trigonal PdNi6Si4 (P3m1, No. 156) by PBEsol → energy of formation -0.48 eV per atom